DFT results

[r2SCAN+rVV10] Ca4SbI5 (space group C2/m): energy separation ΔE to the next valence band = 0.47 eV
[r2SCAN+rVV10] KLiTlBr3 (space group P2_1/m): energy separation ΔE to the next valence band = 0.10 eV
[r2SCAN+rVV10] Ba4PdBi2Sb2 (space group C2/m): energy separation ΔE to the next valence band = 0.51 eV
[r²SCAN] La3AsO6 (space group Cmc2_1): energy separation ΔE to the next valence band = 0.00 eV
[r²SCAN] Er2ZrS5 (space group Pnma): energy separation ΔE to the next valence band = 0.10 eV
[r²SCAN] ZnGaAsS (space group R3m): energy separation ΔE to the next valence band = 0.00 eV
[r²SCAN] RbAtF2 (space group R-3m): energy separation ΔE to the next valence band = 0.00 eV
[r²SCAN] LiGa(SeO3)2 (space group I-42d): energy separation ΔE to the next valence band = 0.00 eV
[r²SCAN] Na2PbP2O7 (space group P-1): energy separation ΔE to the next valence band = 0.07 eV
[r2SCAN+rVV10] C14H14N4O7 (space group P2_1): energy separation ΔE to the next valence band = 0.18 eV
[r²SCAN] Zn3In2O6 (space group R3m): energy separation ΔE to the next valence band = 0.00 eV
[r2SCAN+rVV10] C15H17N3O2 (space group P21): energy separation ΔE to the next valence band = 0.00 eV
[r²SCAN] K3AgMo2O8 (space group P-3m1): energy separation ΔE to the next valence band = 0.00 eV
[r²SCAN] Na5OsO4N (space group Cmcm): energy separation ΔE to the next valence band = 0.00 eV
[r2SCAN+rVV10] SrZrCl6 (space group R-3): energy separation ΔE to the next valence band = 0.00 eV
[r²SCAN] MgSnTeO6 (space group P321): energy separation ΔE to the next valence band = 0.00 eV